Computed values

We ran r2SCAN on orthorhombic La4 Ni3 O10 [Cmce] and found that its formation energy from the elements is -2.69 eV per atom. We ran r2SCAN on a (113)-oriented orthorhombic Be1 Fe1 Si1 surface [Fdd2] (spin-restricted) (remark: may be polar) and found that its specific surface energy is 2.52 J m⁻². When tetragonal Co1 Fe6 Rh2 [I4/mmm] is calculated with r2SCAN, the atomic volume is 12.4 Å³ per atom. When a (0001)-oriented trigonal Al1 O8 Rb1 Se2 surface [P-3] is calculated with r2SCAN (remark: may be polar), the specific surface energy is 1.20 J m⁻². We ran r2SCAN on hexagonal Ge1 Na1 Y1 [P6_3/mmc] and found that its atomic volume is 23.0 Å³ per atom. When tetragonal Mn2 Ti4 Y1 [I4/mmm] (double counting: fixed, bands: r2scan, kelvin: 600) is calculated with r2SCAN+DMFT at 600 K with a fixed double counting, the magnetic-ion character at the poorer band edge in DMFT, set to 0 if gapless or if a wide band determines the gap is 0.00 %. We ran r2SCAN on a (310)-oriented orthorhombic Fe1 Ni2 surface [Cmcm] and found that its specific surface energy is 2.31 J m⁻². As measured, Fe2 O3 (γ) has a saturation moment per atom of 0.46 μB (0 K). When orthorhombic Fe2 O3 [Cmc2_1] is calculated with r2SCAN+U, the magnetic moment per atom is 0.00 μ_B/atom.